First-principles data

r2SCAN run on CdRhSr in P21/c, (0 1 1)-oriented surface finished: surface formation energy = 0.7 J m-2
r2SCAN+rVV10 run on wurtz-stannite GaCd2AgS4, (1 1 0)-oriented surface finished: surface formation energy = 0.5 J m-2
r2SCAN run on Zn2Cu4Y in I4/mmm, (2 1 1)-oriented surface finished: surface formation energy = 1.4 J m-2
r2SCAN run on Cu2Ca5 in C2/c, (1 1 1)-oriented surface finished: surface formation energy = 0.6 J m-2
r2SCAN run on W2Ti3O12 in Pbcn, (0 0 1)-oriented surface finished: surface formation energy = 0.5 J m-2
r2SCAN+rVV10 run on Ca2Au3In5 in Cmc21, (131) surface finished: surface formation energy = 1.0 J m-2
r2SCAN run on SrTe2 in I4/mcm, (1 0 0)-oriented surface finished: surface formation energy = 0.4 J m-2
r2SCAN run on SnMg3O in Pm-3m, (2 1 1)-oriented surface finished: surface formation energy = 0.8 J m-2